First-principles data

LAK gives Sn₉Si₇ (space group P3m1, no. 156) an electronic DOS in a window of about ±0.4 eV centered on the Fermi energy of 0.126 states/eV per atom.